Formula; Space group; System; Functional; Result
(100)-oriented orthorhombic BiPO₄ surface; Cmcm, orthorhombic; 10.5 Å thin film; r2SCAN; conduction band minimum below the vacuum level 3.88 eV
monoclinic In₆P₄AsSb; C2, monoclinic; neutral In self-interstitial, 36-atom host supercell; HSE06; theoretical energy separation between the highest filled and lowest empty states 0.000 eV